Computed values

Task: estimate the r2SCAN+rVV10 result for a Cl atom (bonded to Ti of the surface; accepting an H bond from O; one of 2 alike) of reacted Cl2 (split into 2 × Cl (on Ti)) on O-terminated TiN(111) (1 ML of O on the sites of the next N layer, with H on one third of the O atoms) (coverage 1.08 × 10¹⁴ cm⁻²) (remark: an idealized termination; other products may be lower).
Answer: Cl–Ti(surf) bond length 2.31 Å, H-to-acceptor distance in the hydrogen bond received from oxygen 2.16 Å and Δz above the uppermost heavy atom of the adsorbate-free surface 2.8 Å

Task: estimate the r2SCAN+rVV10 result for a Cl atom (bonded to Ti, and to 3 Mo of the surface) of intact adsorbed TiCl4 on Mo(110) with half a monolayer of O adsorbed at three-fold hollows in a (2×1) pattern (coverage 0.89 × 10¹⁴ cm⁻²) (remark: partly dissociated, with a bond stretched by over 18%; at best metastable, as a reacted form is lower).
Answer: r(Cl-Ti) 2.69 Å, minimum Cl–Mo bond distance to the substrate 2.60 Å, length of the longest bond from chlorine to surface molybdenum 2.86 Å and Δz above the uppermost heavy atom of the adsorbate-free surface 1.0 Å

Task: estimate the r2SCAN+rVV10 result for a Cl atom (bonded to Ti, and to In of the surface) of intact adsorbed TiCl4 on amorphous InGaZnO4 surface with OH at an areal density of 6.9 nm⁻² (coverage 0.86 × 10¹⁴ cm⁻²) (remark: one small patch, and a learned potential made the glass; the surface is metastable, as it has a lower form; a bond of the surface opens).
Answer: r(Cl-Ti) 2.49 Å, Cl–In(surf) bond length 2.52 Å and Δz above the uppermost heavy atom of the adsorbate-free surface 1.0 Å

Q: What does r2SCAN+rVV10 give for a Cl atom (in Cl3Ti; bonded to Ti, and to Ni of the surface) of reacted TiCl4 (split into Cl3Ti (on Ni and Si) and Cl (on Si)) on NiSi(010) (clean surface, Pnma indexing, b = shortest axis) (coverage 0.89 × 10¹⁴ cm⁻²) (remark: the thin slab distorts; the surface is metastable, as it has a lower form; other products may be lower)?
A: The r(Cl-Ti) is 2.32 Å, the Cl–Ni(surf) bond length is 2.30 Å and the Δz above the uppermost heavy atom of the adsorbate-free surface is 2.5 Å.